diffusion of the interstitial H in bulk diamond-cubic Si, defect charge +1
functional: DFT-PBEsol
remark: not checked against measurements; no finite-size charge correction
migration energy: 0.31 eV

gas-phase dissociative ionization e⁻ + BH(OtBu) → B(OtBu)⁺ (as loosely held pieces) + H + 2 e⁻
functional: CCSD(T)//ωB97X-D3(BJ)
remark: not checked against measurements
thermodynamic threshold (T = 0 K): 10.54 eV